Computed values

orthorhombic lanthanum rhodium silicide La3Rh4Si4 (Immm) | r2SCAN | states at the Fermi level 0.49 per eV per atom
Zr2TiSn (P4/mmm) | r2SCAN | states at the Fermi level per eV per atom of its element (Zr 4d) 0.96 | states at the Fermi level per eV per atom of its element (Ti 3d) 0.91 | states at the Fermi level per eV per atom of its element (Sn 5s) 0.014 | states at the Fermi level per eV per atom of its element (Sn 5p) 0.29
monoclinic lanthanum bismuth manganese oxide LaBi3Mn4O12 (Pm) | r2SCAN+U | electrons per atom (filled shells, Bi 6p) 1.3 | band centre from the valence band top (filled shells, Bi 6p) -4.72 eV | electrons per atom (filled shells, Mn 3d) 4.9 | band centre from the valence band top (filled shells, Mn 3d) -4.07 eV | electrons per atom (filled shells, O 2p) 5.0 | band centre from the valence band top (filled shells, O 2p) -3.63 eV
orthorhombic La-Au-Zn compound La3AuZn3 (Imm2) | r2SCAN | unscreened plasma energy of free electrons 2.99 eV | least unscreened plasma energy over polarisations 2.42 eV | lowest plasmon 12.00 eV | plasmonic quality −ε1/ε2 at 633 nm 0.69 | sunlight absorbed by an opaque piece 34 % | daylight through a 10 nm film 32 %